1T-NbS$_2$ / r²SCAN+rVV10 / bare plasma frequency ω$_{pl}$: 4.49 eV / √⟨v_F²⟩: 4.77 ×10⁵ m/s / electrical resistivity times electron MFP: 12.6 ×10⁻¹⁶ Ω m² / lowest plasma frequency ω$_p$: 2.03 eV / ħω_p (max): 5.31 eV / ρ$_{0λ}$ along the best axis: 9.13 ×10⁻¹⁶ Ω m²
Ba$_5$Hg in C2/m, #12 / DFT (r2SCAN) / bare plasma frequency ω$_{pl}$: 1.50 eV / √⟨v_F²⟩: 2.29 ×10⁵ m/s / electrical resistivity times electron MFP: 53.8 ×10⁻¹⁶ Ω m² / lowest plasma frequency ω$_p$: 1.22 eV / ħω_p (max): 1.90 eV / ρ$_{0λ}$ along the best axis: 36.3 ×10⁻¹⁶ Ω m²
Mg$_2$AgBi in P4/mmm, #123 / DFT (r2SCAN) / bare plasma frequency ω$_{pl}$: 7.39 eV / √⟨v_F²⟩: 11.5 ×10⁵ m/s / electrical resistivity times electron MFP: 11.0 ×10⁻¹⁶ Ω m² / lowest plasma frequency ω$_p$: 6.83 eV / ħω_p (max): 7.65 eV / ρ$_{0λ}$ along the best axis: 10.5 ×10⁻¹⁶ Ω m²
MnGa$_2$ in P4/mmm, #123 / DFT (r2SCAN) / bare plasma frequency ω$_{pl}$: 4.04 eV / √⟨v_F²⟩: 4.52 ×10⁵ m/s / electrical resistivity times electron MFP: 14.4 ×10⁻¹⁶ Ω m² / lowest plasma frequency ω$_p$: 3.95 eV / ħω_p (max): 4.09 eV / ρ$_{0λ}$ along the best axis: 14.2 ×10⁻¹⁶ Ω m²